Simulation summary

K2NiF4-type CdRb2Cl4, Tm substituting for Cd | r²SCAN+rVV10 with HSE06 band edges (remark: further charges may be stable) | number of unpaired spins in the +1 charge state (4f electrons not counted): 0.00 | number of unpaired spins in the 0 charge state (4f electrons not counted): 1
orthorhombic InMg2PN4 (space group Pmn2_1), Pr substituting for In | r²SCAN with HSE06 band edges | number of unpaired spins in the +1 charge state (4f electrons not counted): 1 | number of unpaired spins in the 0 charge state (4f electrons not counted): 0.00
Sr2DyNbO6 (space group P21/c), Eu on Dy's site | r²SCAN with HSE06 band edges | number of unpaired spins in the +2 charge state (4f electrons not counted): 4 | number of unpaired spins in the +1 charge state (4f electrons not counted): 5 | number of unpaired spins in the 0 charge state (4f electrons not counted): 6 | number of unpaired spins in the -1 charge state (4f electrons not counted): 7
sellaite (MgF2), Ho substituting for Mg | r²SCAN with HSE06 band edges (remark: further charges may be stable) | number of unpaired spins in the +1 charge state (4f electrons not counted): 0.00 | number of unpaired spins in the 0 charge state (4f electrons not counted): 1
tetragonal Zn2CdMg2Te5 (space group I-4m2), Nd substituting for Cd | r²SCAN+rVV10 with HSE06 band edges | number of unpaired spins in the +1 charge state (4f electrons not counted): 0.00 | number of unpaired spins in the 0 charge state (4f electrons not counted): 1 | number of unpaired spins in the -1 charge state (4f electrons not counted): 0.00
columbite-type V2ZnO6, Nd substituting for Zn | r²SCAN with HSE06 band edges | number of unpaired spins in the +1 charge state (4f electrons not counted): 0.00 | number of unpaired spins in the 0 charge state (4f electrons not counted): 1
Ho2Si4CN6 (space group P21/c), V on Ho's site, site 4e at 0.16 0.09 0.42 | r²SCAN with HSE06 band edges | number of unpaired spins in the +2 charge state (4f electrons not counted): 0.00 | number of unpaired spins in the +1 charge state (4f electrons not counted): 1 | number of unpaired spins in the 0 charge state (4f electrons not counted): 2 | number of unpaired spins in the -1 charge state (4f electrons not counted): 3
monoclinic Ta2Ca2O7 (space group C2/m), Nd substituting for Ca | r²SCAN with HSE06 band edges | number of unpaired spins in the +1 charge state (4f electrons not counted): 0.00 | number of unpaired spins in the 0 charge state (4f electrons not counted): 1 | number of unpaired spins in the -1 charge state (4f electrons not counted): 0.00
hexagonal Sr3BO3P (space group P6_3/mmc), Tb substituting for Sr, crystallographic site 2b, atomic coordinates (0, 0, 0.25) | r²SCAN with HSE06 band edges (remark: further charges may be stable) | number of unpaired spins in the +1 charge state (4f electrons not counted): 0.00 | number of unpaired spins in the 0 charge state (4f electrons not counted): 1
BaTb2S4 (space group Pnma), Cr on Tb's site, site 4c at 0.08 0.25 0.9 | r²SCAN+rVV10 with HSE06 band edges (remark: further charges may be stable) | number of unpaired spins in the 0 charge state (4f electrons not counted): 3 | number of unpaired spins in the -1 charge state (4f electrons not counted): 4
monoclinic HfO2 (space group P21/c), Ho on Hf's site | r²SCAN with HSE06 band edges | number of unpaired spins in the +1 charge state (4f electrons not counted): 0.00 | number of unpaired spins in the 0 charge state (4f electrons not counted): 1 | number of unpaired spins in the -1 charge state (4f electrons not counted): 0.00
hexagonal Tb3WO9B (space group P6_3), antisite Tb on the W sublattice | r²SCAN with HSE06 band edges | number of unpaired spins in the +1 charge state (4f electrons not counted): 0.00 | number of unpaired spins in the 0 charge state (4f electrons not counted): 1 | number of unpaired spins in the -1 charge state (4f electrons not counted): 0.00 | number of unpaired spins in the -2 charge state (4f electrons not counted): 1 | number of unpaired spins in the -3 charge state (4f electrons not counted): 0.00
Na3DyCl6 (space group P21/c), Hf on Dy's site | r²SCAN+rVV10 with HSE06 band edges (remark: further charges may be stable) | number of unpaired spins in the +1 charge state (4f electrons not counted): 0.00 | number of unpaired spins in the 0 charge state (4f electrons not counted): 1 | number of unpaired spins in the -1 charge state (4f electrons not counted): 2
CsTmZnSe3 (space group Cmcm), Zn on Tm's site | r²SCAN+rVV10 with HSE06 band edges | number of unpaired spins in the +1 charge state (4f electrons not counted): 0.00 | number of unpaired spins in the 0 charge state (4f electrons not counted): 1 | number of unpaired spins in the -1 charge state (4f electrons not counted): 0.00
monoclinic CuNdS2 (space group P2_1/c), Zr substituting for Nd | r²SCAN with HSE06 band edges (remark: further charges may be stable) | number of unpaired spins in the +1 charge state (4f electrons not counted): 0.00 | number of unpaired spins in the 0 charge state (4f electrons not counted): 1
4H-AlN, Gd substituting for Al, position 2a, x/a = 0, y/b = 0, z/c = 0 | r²SCAN with HSE06 band edges | number of unpaired spins in the +1 charge state (4f electrons not counted): 1 | number of unpaired spins in the 0 charge state (4f electrons not counted): 0.00
orpiment (As2S3), Pr substituting for As, 4e site (0.1, 0.31, 0.23) | r²SCAN+rVV10 with HSE06 band edges (remark: further charges may be stable) | number of unpaired spins in the +2 charge state (4f electrons not counted): 0.00 | number of unpaired spins in the 0 charge state (4f electrons not counted): 0.00 | number of unpaired spins in the -1 charge state (4f electrons not counted): 1
SnS2 (space group R-3m), Sm on Sn's site, site 6c at 0 0 0.44 | r²SCAN+rVV10 with HSE06 band edges (remark: further charges may be stable) | number of unpaired spins in the 0 charge state (4f electrons not counted): 1 | number of unpaired spins in the -1 charge state (4f electrons not counted): 0.00
tetragonal SnMgCu2Te4 (space group I-4), Nd substituting for Cu, on the 2c site with fractional coordinates (0, 0.5, 0.25) | r²SCAN+rVV10 with HSE06 band edges (remark: further charges may be stable) | number of unpaired spins in the +2 charge state (4f electrons not counted): 0.00 | number of unpaired spins in the +1 charge state (4f electrons not counted): 1 | number of unpaired spins in the 0 charge state (4f electrons not counted): 0.00
rhombohedral SmNa3Br6 (space group R-3), Hf substituting for Sm | r²SCAN+rVV10 with HSE06 band edges | number of unpaired spins in the +1 charge state (4f electrons not counted): 0.00 | number of unpaired spins in the 0 charge state (4f electrons not counted): 1 | number of unpaired spins in the -1 charge state (4f electrons not counted): 2
monoclinic AlCa3N3 (space group P2_1/c), Pr substituting for Ca, 4e site (0.08, 0.14, 0.15) | r²SCAN with HSE06 band edges (remark: further charges may be stable) | number of unpaired spins in the +1 charge state (4f electrons not counted): 0.00 | number of unpaired spins in the 0 charge state (4f electrons not counted): 1
orthorhombic HfEr2S5 (space group Pnma), antisite Er on the Hf sublattice | r²SCAN with HSE06 band edges (remark: further charges may be stable) | number of unpaired spins in the 0 charge state (4f electrons not counted): 1 | number of unpaired spins in the -1 charge state (4f electrons not counted): 0.00
monoclinic PdSeO3 (space group P2_1/m), Er substituting for Pd | r²SCAN+rVV10 with HSE06 band edges (remark: further charges may be stable) | number of unpaired spins in the +1 charge state (4f electrons not counted): 0.00 | number of unpaired spins in the 0 charge state (4f electrons not counted): 1
cubic PrNaTe2 (space group Fd-3m), vacancy on the Pr sublattice | r²SCAN+rVV10 with HSE06 band edges (remark: further charges may be stable) | number of unpaired spins in the +3 charge state (4f electrons not counted): 0.00 | number of unpaired spins in the +2 charge state (4f electrons not counted): 1 | number of unpaired spins in the +1 charge state (4f electrons not counted): 0.00 | number of unpaired spins in the -2 charge state (4f electrons not counted): 1 | number of unpaired spins in the -3 charge state (4f electrons not counted): 0.00